Computed values

Crystal & Symmetry & Case & Theory & Remark & Result \\
\hline
Ta5MoCN5 & No. 156 & - & SevenNet-0 (machine-learned potential) & - & Hill-averaged shear modulus G_H 126.4 GPa; E_VRH 334.4 GPa; elastic stiffness c11 465.7 GPa; elastic stiffness c12 208.9 GPa; elastic stiffness c13 207.8 GPa; elastic stiffness c33 684.9 GPa \\
Rb3As & No. 225 & - & r²SCAN & - & formation energy from the elements -0.38 eV/atom \\
Rb2NaRhH6 & No. 164 & - & BLYP & - & Hill-averaged shear modulus G_H 7.32 GPa; E_VRH 18.11 GPa; elastic stiffness c11 24.94 GPa; elastic stiffness c12 7.17 GPa; elastic stiffness c13 -0.59 GPa; elastic stiffness c33 42.12 GPa \\
Ta2Al3In & No. 69 & - & r²SCAN & without LO-TO splitting & top zone-centre optical mode 353 1/cm \\
NbMoCN & P-6m2 & - & PET-OMat-S (machine-learned potential) & - & compression modulus 305 GPa \\
NaPVO4 & I-4 & - & GGA-PBEsol & - & magnetic moment per atom 0.43 μ_B/atom \\
ZrZnPb2 & No. 123 & under 1.5 GPa & LDA (VWN) & doubtful & average electron speed at the Fermi level 5.852 10⁵ m/s \\
ZrPd2Al & No. 71 & - & GGA-PBEsol & - & DOS within ~0.4 eV of E_F 0.582 states/eV per atom; highest zone-center phonon frequency of the computed cell 281.6 1/cm \\
ZnSiSe3 & R-3 & - & GGA-PBEsol & - & m_h* (harmonic average over directions) 0.333 m0; Hill-averaged shear modulus G_H 18.20 GPa; E_VRH 47.14 GPa; elastic stiffness c11 151.0 GPa; elastic stiffness c12 58.29 GPa \\
TiAl5Mo3Ni3 & No. 35 & - & GGA-PBEsol & - & calculated electronic band gap 0.00 eV \\
CrB-type VB & - & +1.2% biaxial strain parallel to (100) & r²SCAN+D3(BJ) & - & DOS within ~0.2 eV of E_F 0.295 states/eV per atom; average electron speed at the Fermi level 4.166 10⁵ m/s; total energy per atom referenced to zero strain 5.317 meV/atom; mean in-plane stress (negative in compression) 7.918 GPa \\
TiNbN & P4/nmm & - & PET-OMat-S (machine-learned potential) & without LO-TO splitting & top zone-centre optical mode 601 1/cm \\
KRbLaYTeS3 & No. 6 & - & r²SCAN & - & average bond length from Te to its 6 closest atoms 3.279 angstrom; average bond length from S to its 6 closest atoms 3.131 angstrom \\
Ti3Ge & I4/mmm & - & HSE06 & - & DOS within ~0.2 eV of E_F 0.644 states/eV per atom; average electron speed at the Fermi level 3.453 10⁵ m/s; Hill-averaged shear modulus G_H 75.33 GPa; E_VRH 191.3 GPa; elastic stiffness c11 194.7 GPa; elastic stiffness c12 149.3 GPa \\
Sr2RuN2 & No. 139 & - & PBEsol+DMFT & - & long-time d-shell moment in the paramagnet (maximum over sites) 0.079 Bohr magnetons; largest instantaneous d-shell magnetic moment 1.352 Bohr magnetons; m*/m_band 1.093 \\
ZrRuRhGa & No. 216 & shear strain of +2.25% between the [110] and [001] directions & r²SCAN & - & DOS within ~0.2 eV of E_F 0.086 states/eV per atom; total energy per atom referenced to zero strain 2.396 meV/atom; tangential stress 2.192 GPa \\
Zn6HgS6Se & R3m & - & LDA & - & calculated min. direct gap 0.688 eV \\
CaRhP & No. 187 & - & LDA & - & volume 18.6 A^3/atom \\
Sc4NO3 & No. 221 & - & optB86b-vdW & - & calculated electronic band gap 0.00 eV \\
RhCu & P4mm & on the lattice of PtCu & GGA-PBEsol & - & ρ_ph(300 K) in the ab plane 18.17 μΩ·cm; phonon resistivity ρ_ph parallel to c at T = 300 K 27.04 μΩ·cm; electron-phonon mass enhancement parameter λ 0.338; electron mean free path (EMFP) at 300 K 4.511 nm \\
Sn6Si3Ge & No. 160 & +0.5% uniaxial deformation along [11-20] & r²SCAN & - & lowest zone-center optical phonon frequency (negative if imaginary) 32.20 1/cm \\
ZnTlAlSe3Te & No. 1 & -1% biaxial strain parallel to (001) & HSE06 & - & maximum first-shell bond length around selenium 2.689 angstrom; strain perpendicular to the (001) plane 0.967 % \\
ZnS & No. 156 & +1% biaxial strain parallel to (10-10) & GGA-PBEsol & - & lowest zone-center optical phonon frequency (negative if imaginary) 27.24 1/cm \\
RbCl2F & No. 123 & -0.5% uniaxial deformation along [100] & GGA-PBEsol & - & lowest zone-center optical phonon frequency (negative if imaginary) 47.16 1/cm \\